Simulation summary

Task: estimate the DFT-PBE result for a 2D sheet of Hf1 S2 Se2 Sn1 (+1.6% in-plane biaxial strain).
Answer: ionization potential (IP) 6.27 eV